First-principles data

[MACE-MPA-0 (machine-learned potential)] orthorhombic GaCu₂Y₂ in Cmmm (remark: without LO-TO splitting): highest phonon wavenumber at q = 0 (without LO–TO splitting) = 191 1/cm
[GGA-PBEsol] tetragonal Zn₂PdNiAs₂ in P4̄m2, uniaxial [100] strain of +1.5% (remark: without LO-TO splitting): highest phonon wavenumber at q = 0 (without LO–TO splitting) = 237 1/cm
[HSE] trigonal LaBa₂S₃ in P3̄m1 (remark: without LO-TO splitting): highest phonon wavenumber at q = 0 (without LO–TO splitting) = 235 1/cm
[HSE] Cu2ZrP2 in P-3m1 (remark: without LO-TO splitting): highest phonon wavenumber at q = 0 (without LO–TO splitting) = 345 1/cm
[PET-OMat-S+D3(BJ) (machine-learned potential)] orthorhombic ordered MgS₀.₅Se₀.₂₅Te₀.₂₅ in Amm2 (remark: without LO-TO splitting): highest phonon wavenumber at q = 0 (without LO–TO splitting) = 345 1/cm
[HSE] tetragonal NbSr₂O₄ in I4/mmm, ε = +2% along [110], all other strain components zero (remark: without LO-TO splitting): highest phonon wavenumber at q = 0 (without LO–TO splitting) = 579 1/cm
[GGA-PBEsol] NiAs-type CuSn, +1% (0001) biaxial strain (remark: without LO-TO splitting): highest phonon wavenumber at q = 0 (without LO–TO splitting) = 240 1/cm
[GGA-PBEsol] Pt3Rh in Pm-3m (remark: without LO-TO splitting): highest phonon wavenumber at q = 0 (without LO–TO splitting) = 211 1/cm